DFT results

Mo4Ta3 in I4/mmm, no. 139
functional: DFT (r2SCAN)
mass per unit volume: 13.33 g/cc
⟨d_NN⟩: 2.753 Å
lattice parameter along the a axis: 3.203 Å
cell parameter along the c axis: 22.50 Å
first-shell ⟨d⟩ at the Mo site: 2.889 Å

NiPtRu6 in P4/nmm
functional: DFT (r2SCAN)
mass per unit volume: 13.27 g/cc
⟨d_NN⟩: 2.631 Å
lattice parameter along the a axis: 3.769 Å
cell parameter along the c axis: 15.16 Å
mean Ru-site bond distance (CN = 12): 2.670 Å

HgAu2SiS3Se in Cm, no. 8
functional: MVS
strong-absorption onset (α = 10 μm⁻¹): 2.764 eV
optical reflectivity at a wavelength of 589 nm: 23.88 %
index of refraction at 589 nm: 2.908
extinction coefficient κ (λ = 589 nm): 0.095
index of refraction at 193 nm: 2.022
extinction coefficient κ (λ = 193 nm): 1.576

Bi4Lu2O9 in C2/m, no. 12
functional: DFT (r2SCAN)
mass per unit volume: 9.672 g/cc
⟨d_NN⟩: 2.204 Å
lattice parameter along the a axis: 17.84 Å
lattice parameter b: 3.861 Å
cell parameter along the c axis: 6.705 Å
conventional-cell β: 98.75 degrees

C20F18N4 in P-1
functional: rVV10
bulk modulus B: 13 GPa

CdCu2SiS4 in I-42m, no. 121
functional: PET-OMAD-S (machine-learned potential)
C44: 39.68 GPa
Poisson's ratio (Hill): 0.342
polycrystalline longitudinal sound velocity: 5.235 km/s
speed of sound (shear waves, polycrystal): 2.567 km/s
θ_D from the mean sound velocity: 323.7 K

In4BP5 in I-4m2, no. 119
functional: DFT (r2SCAN)
bulk modulus B: 77 GPa

C4O2Se4 in P21/c, at 1.5 GPa
functional: HSE06+D3
V/N: 17.9 Å3/atom

ScSb3Se4Te2 in Cm, no. 8
functional: r²SCAN+D3(BJ)
calculated electronic band gap: 0.59 eV

Mn2FePt9 in P-3m1
functional: r²SCAN+rVV10
V/N: 14.7 Å3/atom

WYAs3 in P21/m, no. 11, -1.5% biaxial strain in the (001) plane
functional: DFT (r2SCAN)
total energy per atom referenced to zero strain: 3.056 meV atom⁻¹
average in-plane stress (tensile positive): -1.032 GPa

Cu2Cr4CN in Pmm2, no. 25
functional: DFT (PBEsol)
longest C bond length in the first coordination shell: 1.971 Å

Al3Ru2Mn in P4/mmm, no. 123
functional: DFT (r2SCAN)
remark: doubtful
G_Hill: 110.2 GPa
polycrystalline Young's modulus (Hill): 270.1 GPa
C11: 290.8 GPa
C12: 106.6 GPa
C13: 98.78 GPa
C33: 285.3 GPa

Mo2MnS2Se4 in P3m1
functional: DFT (LDA)
remark: not the ground state; doubtful: it includes the strain energy of another functional's geometry
E_form: -0.61 eV/atom

GaZnAgS3 in Cm, no. 8, -2% biaxial strain in the (001) plane
functional: DFT (LDA)
calculated electronic band gap: 0.62 eV

MoAgCl6 in R-3, +2% uniaxial strain along [1-100]
functional: DFT (r2SCAN)
net magnetic moment μ: 0.12 μB per atom

PdIrLaSb2 in P4/nmm, no. 129
functional: DFT (PBEsol)
E_form: -0.83 eV/atom

AlB3N4 in Imm2, no. 44
functional: r²SCAN+D3(BJ)
remark: doubtful
hole effective mass m_h* harmonically averaged over directions: 1.133 m_e

Ta3B2 in P4/mbm, no. 127, -3% biaxial strain in the (110) plane
functional: DFT (PBEsol)
DOS within ~0.2 eV of E_F: 0.270 states/eV per atom
total energy per atom referenced to zero strain: 41.51 meV atom⁻¹
average in-plane stress (tensile positive): -18.80 GPa

1T-TaTe2 in P-3m1, no. 164
functional: r²SCAN+SOC
DOS within ~0.2 eV of E_F: 0.604 states/eV per atom

Zn5MgSe2Te4 in P3m1, no. 156, on the lattice of MgCd5Se2Te4
functional: PET-OMat-S (machine-learned potential)
bulk modulus B: 17 GPa

Ir3Co in Imm2, spins 120° spiral
functional: DFT (r2SCAN)
DOS within ~0.4 eV of E_F: 0.964 states/eV per atom
largest single-site spin moment (m_max): 2.144 μ_B

ordered Mg0.4Cd0.6Se0.2S0.2Te0.6 in C2221, no. 20
functional: DFT (PBEsol)
calculated direct gap E_g,dir: 1.174 eV

ordered PbSe0.5S0.5 in P-4m2, no. 115
functional: DFT (PBEsol)
remark: doubtful: the gap is so narrow that the bands may be inverted
hole effective mass m_h* harmonically averaged over directions: 0.558 m_e

ordered Hg0.5Cd0.5S in R3m, no. 160
functional: PET-OMAD-S (machine-learned potential)
lowest ω_opt(Γ) (< 0 if imaginary): 29.83 cm⁻¹

Ni4Co15Fe in P4/mmm, no. 123, at 7.5 GPa
functional: DFT (PBEsol)
DOS within ~0.4 eV of E_F: 1.114 states/eV per atom
spin polarization near the Fermi level: -53.57 %
largest single-site spin moment (m_max): 2.387 μ_B

NdSF in P4/nmm, no. 129
functional: DFT (PBEsol)
calculated electronic band gap: 0.30 eV
experiment: optical gap = 2.6 eV (tetragonal, PbFCl type, diffuse reflectance)

Sn3AgAu3 in Cm, no. 8
functional: PET-OMat-S (machine-learned potential)
remark: without LO-TO splitting
highest Γ-point phonon frequency: 150 cm⁻¹

Y2Si2O7 in Fd-3m, no. 227
functional: optPBE-vdW
average electron effective mass: 1.31 m_e

PtSn4S10 in C2/m, no. 12
functional: r²SCAN+rVV10
E_form: -0.58 eV/atom

Na2SeS in P63mc, +0.8% biaxial strain in the (10-10) plane
functional: DFT (r2SCAN)
calculated direct gap E_g,dir: 1.106 eV

CsGeO6Cl in P312, no. 149, -1.6% uniaxial strain along [11-20]
functional: DFT (r2SCAN)
V/N: 14.7 Å3/atom